Calculated properties

formula & space group & system & method & remark & result \\
\hline
the gas-phase dissociative ionization e⁻ + InMe2(SMe) → InMe2⁺ + SMe + 2 e⁻ & - & - & B2GP-PLYP-D3(BJ)//ωB97X-D3(BJ) & not checked against measurements & thermochemical threshold energy at 0 K 8.91 eV \\
NH2/NH-terminated amorphous Si3N4 (4.3 NH2/nm², 4.3 NH/nm²) & - & MoO2Cl2 adsorbed on a full inhibitor layer of butylamine (bound by BuNH2 → C4H11N*; 1.7 per nm²), less one molecule per cell,, simulation cell cross-section 1.16 nm² & transition-state theory on HSE06-D3(BJ)//r2SCAN+rVV10 & not checked against measurements; one patch of a glass that a learned potential made; the slab has a lower form; with estimated vibrations & Arrhenius activation energy of molecular desorption (400 °C) 1.73 eV; log10 of the rate constant of molecular desorption in s⁻¹ (250 °C) 0.6; log10 of the rate constant of molecular desorption in s⁻¹ (400 °C) 4.3; log10 of the rate constant of molecular desorption in s⁻¹ (550 °C) 6.7 \\
reaction GeHI3(g) → GeHI2(g) + I(g) & - & - & B2GP-PLYP-D3(BJ)//ωB97X-D3(BJ) & not checked against measurements & bond dissociation energy at 0 K 2.56 eV \\
low-density non-crystalline InGaZnO4 (mass density 5.53 g/cm³) & - & Zn atom (bonded to 3 O; 3.79 Å from the defect) at interstitial H (charge -1; as H on metal; nearest metals Ga at 1.6 Å, Zn at 1.7 Å, Ga at 3.1 Å, Ga at 3.1 Å and Ga at 3.1 Å) & r²SCAN & such values missed their lab check; a learned potential made the glass; usually not the lowest form at this charge & quadrupole coupling C_Q of ⁶⁷Zn 50.3 MHz; field-gradient asymmetry η 0.54 \\
chlorine solute at the Σ5 (210)[001] coincidence-site-lattice symmetric tilt boundary in bcc molybdenum & - & solute concentration at the boundary of 1 atom/0.89 nm² & GGA-PBEsol & the same calculation in r2SCAN missed its lab check & segregation energy from a substitutional site in bulk Mo (negative if bound) (most stable site) -2.35 eV \\
CH3Cl adsorbate on the Si termination of hexagonal MoSi2(10-11) & - & - & rev-vdW-DF2 & - & zero-point energy change on adsorption 0.02 eV; net Bader charge on the adsorbate 0.01 e; work function change on adsorption (one adsorbate per 1.07 nm²) -0.38 eV; highest harmonic wavenumber of the adsorbate 3082 cm-1 \\
GaAs & F-43m & Mg on Ga's site at the Ga core of the Lomer edge dislocation, Burgers vector 1/2⟨110⟩, line along ⟨110⟩, glide plane (001), core structure: 5/7 ring, one defect per 16.0 Å of line & HSE06 on r2SCAN geometries & the same calculation in r2SCAN missed its lab check in Si; includes the potential of a charged line, which depends on the cell; the crystal between the cell's cores is strongly sheared & binding energy to the dislocation (positive if they attract, charge -1) 0.42 eV \\
gaseous Si(NHSiMe3) & - & name: (trimethylsilylamido)silicon & PBE0-D3(BJ)//ωB97X-D3(BJ) & not checked against measurements & vertical ionization energy 6.55 eV; adiabatic ionization energy 6.14 eV \\